Q: What does GFN1-xTB (tight binding) give for diamond-cubic Ge?
A: The empirically estimated Vickers hardness is 4.966 GPa, the longitudinal wave speed c$_L$ in a polycrystal is 4.786 km s⁻¹, the isotropic aggregate V$_S$ is 2.578 km s⁻¹ and the θ$_D$ from elastic constants is 295.5 K.
Measurements on it find a Knoop hardness of 800 kgf/mm² (diamond, 298 K), a longitudinal speed of sound of 5.18 km/s (293 K), a transverse speed of sound of 3.2 km/s (cubic) and a Debye temperature of 374 K (pure).